PET-MAD-S 1.6 (machine-learned potential) predicts that an ordered Ba0.5Ca0.5Si2(110) slab in C222_1, no. 20 (13.0 Å film) has a surface energy of 0.61 J/m².